Computed values

In experiments on LiNbO3 (R3c), the Young's modulus is 170 GPa. In experiments on LiNbO3 (trigonal, R3c), the shear modulus is 66.86 GPa (single crystal, 298 K, Hill average of single-crystal constants, adiabatic, ultrasonic pulse).
Q: What does r2SCAN give for ilmenite-type lithium niobate in R-3?
A: The modulus of elasticity in shear is 41 GPa and the E-modulus is 106 GPa.

Task: estimate the r2SCAN result for Heusler Co2NbAl in Fm-3m.
Answer: E_form -0.5 eV/atom

Task: estimate the G0W0@r2SCAN, before the exciton result for CdBeO2 in I-42d.
Answer: theoretical G₀W₀ quasiparticle gap (excitonic effects neglected) 3.38 eV

Task: estimate the r2SCAN result for a (001) slab of LiPrSb in P4/nmm.
Answer: workfunction 2.9 eV

Task: estimate the HSE06+D3 result for Ag2Ga2Te3S in C2.
Answer: theoretical Eg^dir 1.55 eV, theoretical electronic band gap Eg with SOC included 1.41 eV, density 5.95 g/cm³ and ΔE vs. competing phases 21 meV/atom

Task: estimate the HSE06 result for Ba2CaSi4B2O14 in I-42m.
Answer: theoretical band gap 6.7 eV

Q: What does r2SCAN give for the (10-17) surface of FeCrO3 in R-3?
A: The γ_surf is 1.4 J m⁻².

Task: estimate the r2SCAN result for Hf4AlC3 in P63/mmc.
Answer: density 11.07 g/cm³, ΔE vs. competing phases 0 meV/atom, atomization energy per atom 7.43 eV/atom and density of states at the Fermi energy 0.16 per eV per atom

Q: What does r2SCAN give for Fe3Ir5 in Cmmm?
A: The density is 17.25 g/cm³, the ΔE vs. competing phases is 42 meV/atom, the atomization energy per atom is 6.32 eV/atom and the density of states at the Fermi energy is 0.82 per eV per atom.

Task: estimate the r2SCAN result for the (010) surface of Li2BiTe3 in P-1.
Answer: γ_surf 0.2 J m⁻²

Q: What does r2SCAN give for Ti2FeRh5B2 in P4/mbm?
A: The density is 9.10 g/cm³, the ΔE vs. competing phases is 63 meV/atom, the atomization energy per atom is 5.99 eV/atom and the density of states at the Fermi energy is 0.52 per eV per atom.

Task: estimate the r2SCAN result for Ti3ON3 in I-43m.
Answer: density 4.49 g/cm³, ΔE vs. competing phases 58 meV/atom, atomization energy per atom 6.54 eV/atom and density of states at the Fermi energy 0.20 per eV per atom

Q: What does PBEsol+DMFT at 600 K with a fixed double counting, paramagnetic give for Fe3Ge2 in R-3m (double counting: fixed, bands: pbesol, kelvin: 600)?
A: The DMFT gap in the paramagnetic phase is 0.0 eV, the mass enhancement m*/m from DFT+DMFT is 3.40, the γ_DMFT per f.u. is 103.6 mJ/(mol K²), the largest persistent on-site moment along one axis in the paramagnetic DMFT solution is 1.40 Bohr magnetons and the maximum root-mean-square z component of the instantaneous local moment in DMFT is 2.13 Bohr magnetons.

Task: estimate the HSE06 result for CsNa2Sb in Pmmn.
Answer: theoretical band gap 1.0 eV

Task: estimate the r2SCAN result for Li3CuB3O7 in P-1.
Answer: magnetization M 0.0 μB/atom

Q: What does AMSET (on r2SCAN's bands) give for orthorhombic Sb2Se3 in Pnma?
A: The electron mobility in the cell is 46.9 cm²/Vs and the μh in the photovoltaic cell is 12.0 cm²/Vs.

Q: What does HSE06 give for Mg4CdSe5 in R3m?
A: The E_form is -1.3 eV/atom.

Task: estimate the r2SCAN result for BaS4O13 in C2/c.
Answer: E_form -1.6 eV/atom

Q: What does the RPA on the bulk modulus (on r2SCAN's orbitals) give for In4SbAs3 in P-43m?
A: The B_RPA is 55.4 GPa.

Q: What does r2SCAN give for the (101) surface of Ag2CdSiO4 in I-4?
A: The γ_surf is 0.6 J m⁻².

Task: estimate the r2SCAN+rVV10 result for CeAg8Te6 in R-3.
Answer: E_form -0.3 eV/atom

Task: estimate the r2SCAN result for X2-scandium oxyorthosilicate.
Answer: magnetization M 0.0 μB/atom

Q: What does a photovoltaic cell's simulation (drift-diffusion, with G0W0's gap and AMSET on r2SCAN's bands) give for chalcopyrite cadmium tin phosphide (light: sun, lifetime: 1, gap: G0W0, bands: semilocal)?
A: The power conversion efficiency (PCE) under sunlight is 15.7 %, the open-circuit voltage under solar illumination is 0.58 V, the short-circuit photocurrent normalised to incident solar power is 368 mA/W and the fill factor under solar illumination is 74 %.

Q: What does r2SCAN+rVV10 give for La2CCl in R-3m?
A: The modulus of elasticity in shear is 36 GPa and the E-modulus is 92 GPa.

Q: What does r2SCAN give for Sr4Pd3P in Pmm2?
A: The modulus of elasticity in shear is 22 GPa and the E-modulus is 56 GPa.

Q: What does r2SCAN give for Dy4CoAl in F-43m?
A: The modulus of elasticity in shear is 31 GPa and the E-modulus is 79 GPa.

Task: estimate the r2SCAN+rVV10 result for Tl2SnAs2Se6 in P-3.
Answer: magnetization M 0.0 μB/atom

Q: What does r2SCAN+U give for YCu3Cr4O12 in Im-3?
A: The magnetization M is 0.3 μB/atom.

Task: estimate the diffusion Monte Carlo on cohesion (with LDA's fixed nodes, against r2SCAN+rVV10) result for rock-salt SrTe in Fm-3m.
Answer: DMC correction to the cohesive energy -0.15 eV/atom

Task: estimate the HSE06 result for BiZnO2Cl in P21/m.
Answer: theoretical Eg^dir 5.01 eV and theoretical electronic band gap Eg with SOC included 4.25 eV

Q: What does r2SCAN+rVV10 give for AgZnInTe3 in Cm?
A: The density is 5.87 g/cm³, the ΔE vs. competing phases is 14 meV/atom and the atomization energy per atom is 2.86 eV/atom.

Q: What does r2SCAN give for CaAu in Cmcm?
A: The volume per atom is 25 A^3/atom.